{"compound": "the gas-phase reaction ReH(CO)5 → ReH(CO)4 + CO", "method": "r2SCAN-D4//PBE0-D3(BJ)", "remark": "not checked against measurements", "reaction enthalpy for bond cleavage at 298 K [kJ mol⁻¹]": 208.3}
{"compound": "bare germanium (001) wafer surface, 2×1 reconstructed", "system": "reaction SiH2Cl2(g) → SiHCl2* + H* (dissociative adsorption; SiHCl2 goes to the Ge atom and H to the Si atom) at the two atoms of one dimer (bare Ge and bare Si), 2.56 nm² supercell", "method": "transition-state theory on rev-vdW-DF2//r2SCAN+rVV10", "remark": "r2SCAN+rVV10 missed its lab check on barriers", "log10 of the rate in s⁻¹ per unoccupied site for gas-phase reactant at 1 Torr crossing the barrier at 300 °C": 0.3, "log10 of the rate in s⁻¹ per unoccupied site for gas-phase reactant at 1 Torr crossing the barrier at 400 °C": 0.5, "log10 of the rate in s⁻¹ per unoccupied site for gas-phase reactant at 1 Torr crossing the barrier at 500 °C": 0.7, "common logarithm of the rate constant in s⁻¹ for the adsorbed reactant to cross the barrier at 300 °C": 8.2, "common logarithm of the rate constant in s⁻¹ for the adsorbed reactant to cross the barrier at 400 °C": 8.8, "common logarithm of the rate constant in s⁻¹ for the adsorbed reactant to cross the barrier at 500 °C": 9.3}
{"compound": "amorphous In-Si-Zn oxide (In:Si:Zn = 3:1:2)", "method": "DD-PBE0", "remark": "a learned potential made the glass; not checked against measurements", "high-frequency dielectric constant": 3.54}
{"compound": "hexagonal La2O3", "space_group": "P-3m1", "system": "vacancy of O next to a vacancy of O, charge -2, spin 1, on the O site with 6 La at a mean 2.73 Å and the O site with 4 La at a mean 2.39 Å, about Cs symmetry, nucleus: La with 7 O at 2.32 to 2.74 Å, 6.64 Å from the atom with the most spin, mean of 2 alike", "method": "hybrid DFT (HSE06)", "remark": "hardly checked against measurements for such a metal; the orbital term is left out, and may be large; the isotropic part lacks core polarization", "¹³⁹La isotropic hyperfine coupling constant [MHz]": 9.71, "anisotropic ¹³⁹La hyperfine coupling constant b (A∥ = a + 2b) [MHz]": -0.16}